Calculated properties

1. β-trisilicon tetranitride, Ti_Si-v_N associate, charge 0, spin 1/2, on the N site with 3 Si at a mean 1.73 Å, about Cs symmetry, nucleus: N with 3 Si at 1.73 to 1.75 Å, 3.51 Å from the atom with the most spin, mean of 2 alike: r2SCAN on HSE06 geometries ¹⁴N nuclear quadrupole coupling constant -2.31 MHz, N↑ − N↓ in the atom's Voronoi cell 0.022 electrons